Simulation summary

At the r²SCAN molecular dynamics level, one impact of a neutral 5 eV Cl atom on rearranged form of amorphous Si3N4 with NH2 and NH (incident along the normal, aimed at a point 0.1 Å from the highest Si atom, on a line that passes 0.60 Å from H 0.7 Å above the top and 0.66 Å from N at the top, slab at 0 K) (remark: the total energy wasn't well conserved; one trajectory, not a mean; a learned potential made the glass) shows a maximum Si recoil energy in the slab of 0.65 eV, a maximum N recoil energy in the slab of 1.79 eV and a maximum H recoil energy in the slab of 1.34 eV.